formula & method & remark & reaction energy for separately adsorbed reactants and products [eV] \\
\hline
ligand-dissociation step Mo(CH3C(CH2)(CH3)N)* ⟶ Mo* + CH3C(CH2)(CH3)N* at the Mo(111) surface & rev-vdW-DF2 & this method puts whole depositions too far uphill & 0.17 \\